First-principles data

According to r2SCAN, CuCdVO4 (Cmcm) has an electron effective mass of 7.70 m_e. According to r2SCAN, Na2CuCl4 (C2/m) has an electron effective mass of 22.00 m_e. At the r²SCAN+rVV10 level, CsI4 (P21/c) shows an electron effective mass of 11.00 m_e. At the r2SCAN level, K3AlF6 (Fm-3m) shows an electron effective mass of 0.56 m_e. According to r²SCAN+rVV10, CsSb (P2_12_12_1) has an electron effective mass of 0.49 m_e. At the r2SCAN level, Ruddlesden–Popper NaSmTiO4 (P4/nmm) shows an electron effective mass of 0.91 m_e. At the r2SCAN level, Tl2MnTe3O12 (R-3m) shows an electron effective mass of 1.10 m_e. According to r²SCAN+rVV10, Tl2SrNb2O7 (C2/m) has an electron effective mass of 0.62 m_e. At the r2SCAN level, CaMg2SbN (P4/mmm) shows an electron effective mass of 0.13 m_e. According to r²SCAN+rVV10, Cs2SeBr2Cl4 (I4/mmm) has an electron effective mass of 0.54 m_e. At the r2SCAN level, Cs3RbF4 (I4/mmm) shows an electron effective mass of 0.44 m_e. At the r²SCAN+rVV10 level, K2Mg3S4 (P2/c) shows an electron effective mass of 0.32 m_e. At the r2SCAN level, Na2NdDyS4 (P2/m) shows an electron effective mass of 0.58 m_e. At the r²SCAN+U+rVV10 level, MnSO3·3H2O (P2_12_12_1) shows an electron effective mass of 1.90 m_e. According to r²SCAN+rVV10, CsRuCl6 (R-3m) has an electron effective mass of 42.00 m_e. At the r2SCAN level, Sr2P2O7 (C2/m) shows an electron effective mass of 0.52 m_e.